Calculated properties

tetragonal Ba4Mg4PbGe3 in I4mm by r²SCAN → volume 30.2 Å³ per atom
tetragonal LaPtAs in I41md, (110) surface plane, film thickness 4.5 Å by PBEsol → surface energy 1.09 J/m²
triclinic BaCu2Sb2Se6 in P-1 by PET-OMat-S (machine-learned potential) (remark: without LO-TO splitting) → top optical phonon 214 cm⁻¹
tetragonal LaY2Pd9 in P4/mmm, neutral Pd_i center, simulation box of 24 atoms by PBEsol → density of states within about 0.4 eV of the Fermi level 0.426 states/eV per atom
fergusonite lutetium orthoniobate, Ag_Nb center, substituted fraction x = 1/4 by r²SCAN+D3(BJ)-ATM → calculated widest gap near the Fermi level 2.471 eV, calculated gap between filled and empty levels 0.947 eV
tetragonal LaRu2Si2N in I4/mmm, (100) surface plane, film thickness 10.2 Å by HSE06 → work function 4.35 eV
Mg3Y3PdCu2 in P-62m, (10-10) surface, 19.2 Å film by PBEsol → density of states within about 0.2 eV of the Fermi level 0.949 states/eV per atom
tetragonal HfZnGa6 in P4/mmm, neutral Ga_Hf center, 32-atom supercell, elemental reference states by HSE06 (remark: doubtful: it includes the strain energy of another functional's geometry) → defect formation energy 2.32 eV
Ga3AlN2P2 in R3m, (11-20) surface, 8.8 Å film by PBEsol → surface energy 0.56 J/m²
orthorhombic CaZn2GaAl in Imm2, (100) surface plane, film thickness 6.1 Å by r²SCAN+rVV10 (remark: doubtful: it includes the strain energy of another functional's geometry) → surface energy 1.29 J/m²
tetragonal Mn2NiAl3 in P4/mmm, (110) surface plane, film thickness 5.9 Å by r²SCAN → calculated band gap 0.00 eV
orthorhombic VTe5 in Cmcm by rVV10 (remark: without LO-TO splitting) → top optical phonon 235 cm⁻¹